When Y2In2BN5 in R-3m is calculated with r2SCAN+rVV10, the effective mass of electrons is 0.17 m0.

We ran PET-OMAD-S (machine-learned potential) on Al7Zr4B in No. 187 and found that its formation energy is -0.38 eV atom⁻¹.

We ran vdW-DF3-opt2 on AuSr in No. 166 and found that its N(E) within ~0.2 eV of E_F is 0.518 states/eV per atom and its mean magnitude of the group velocity on the Fermi surface is 5.779 10⁵ m/s.

When CoNi3 in I4/mmm is calculated with PBEsol, the minimum optical phonon frequency ω_min at the Γ point (imaginary modes negative) is 217.5 cm-1.

When LiO8 in C2/m is calculated with LDA, the N(E) within ~0.2 eV of E_F is 0.261 states/eV per atom.

We ran PBEsol on CuAu2Pt3 in No. 164 (-1% [1-100] uniaxial strain) (remark: without LO-TO splitting) and found that its highest-frequency Γ mode without LO–TO splitting is 245 cm-1.

When ordered Sn0.375Ge0.375Si0.25 in No. 156 is calculated with PBEsol (remark: without LO-TO splitting), the highest-frequency Γ mode without LO–TO splitting is 428 cm-1.

We ran r2SCAN+D3(BJ) on Al3InP2As2 in No. 160 and found that its computed lowest direct bandgap is 2.175 eV.